## copper titanium telluride Cu₂TiTe₃ (C2/m, No. 12), neutral Ti vacancy, at the Ti-rich extreme
r2SCAN results
unrelaxed defect formation energy: 3.73 eV
ΔM_net: 0.0 Bohr magnetons